DFT results

| crystal | symmetry | theory | E_form [eV/atom] |
|---|---|---|---|
| LiAgGa2Te4 | I-42m, no. 121 | GGA-PBEsol | -0.38 |
| ZrNbRuC | P63mc, no. 186 | GGA-PBEsol | -0.44 |
| Y2AlGaO4S2 | I4mm, no. 107 | r²SCAN+rVV10 | -2.89 |
| Ni6FeSb | Cmmm, no. 65 | GGA-PBEsol | -0.08 |